DFT results

r²SCAN run on NiCo4Si5 (No. 83) finished: net magnetic moment = 0.15 μB per atom
r²SCAN run on InGa2Ni6 (No. 12), with the lattice vectors of Ni6Ga2Al finished: density of states within about 0.2 eV of the Fermi level = 0.723 states/eV per atom
r²SCAN run on AuPd3Ti4 (No. 6) finished: formation energy = -0.50 eV per atom
r²SCAN run on Zr3TiSb4 (P-6m2), P-6m2 order with 0% unlike pairs finished: formation energy = -0.72 eV per atom